Simulation summary

crystal & system & functional & remark & result \\
\hline
CH$_3$CH* + O* → CH$_2$CH* + OH* on Rh(211) & - & optB88-vdW//rev-vdW-DF2 & not checked against measurements & reaction energy (each species adsorbed separately) -0.30 eV \\
NCCN_ad → 2 CN_ad on Mo(110) & - & optB88-vdW//rev-vdW-DF2 & not checked against measurements & reaction energy (each species adsorbed separately) -1.10 eV \\
the reaction Ru(MeCp)* + O* → Ru* + cyclo[C(CH3)(O)CHCHCHCH]* on Ru(0001) & - & optB88-vdW//rev-vdW-DF2 & this method puts whole depositions too far uphill & reaction energy (each species adsorbed separately) 1.54 eV \\
loss of one Cl atom from adsorbed SiCl$_2$ to the surface, forming SiCl* and Cl*, on Si-terminated CoSi$_2$(111) & - & RPBE//rev-vdW-DF2 & not checked against measurements & reaction energy (each species adsorbed separately) -0.05 eV \\
elementary step CH$_3$CH(CH$_3$)NC(CH$_3$)N* → CH$_3$CH(CH$_2$)NC(CH$_3$)N* + H* at the Al/Co-terminated (110) surface of CoAl & - & rev-vdW-DF2 & not checked against measurements & reaction energy (each species adsorbed separately) -0.48 eV \\
clean Cu(111) & reaction Ru(EtCp)2 → C14H17Ru* + H* (by C-H scission; Ru(EtCp)2 = bis(ethylcyclopentadienyl)ruthenium) at a full inhibitor layer of trichloro(propyl)silane (bound by Si(nPr)Cl3 → SiC3H7Cl2* + Cl*; 2.0 per nm²), less one molecule per cell,, 1.48 nm² supercell & optB88-vdW//r2SCAN+rVV10 & not checked against measurements; the inhibitors move aside, over an unknown barrier & reaction energy (from the separated reactants to the adsorbed products) -0.92 eV \\
clean W(110) & reaction [C4H7O]* + MoO2Cl2 → Cl* + [C4H7O]MoO2Cl* at a full inhibitor layer of butanal (bound by butanal → C4H7O* + ½ H2; 4.0 per nm²), 1.48 nm² supercell & rev-vdW-DF2//r2SCAN+rVV10 & not checked against measurements & reaction energy (from the separated reactants to the adsorbed products) -0.99 eV \\
β-Si3N4(0001) with 6.0 OH and 6.0 NH per nm², carrying the product of O-H* + Ru(EtCp)2 → O-Ru(EtCp)* + EtCpH & reaction Ru(EtCp)* + H2 → RuH* + EtCpH, 1.50 nm² cell & ωB97M-V//r2SCAN+rVV10 & not checked against measurements; the slab has a lower form & reaction energy (from the separated reactants to the adsorbed products) 0.31 eV; reaction energy (from the separated reactants to the separated products, with the surface annealed) 3.02 eV \\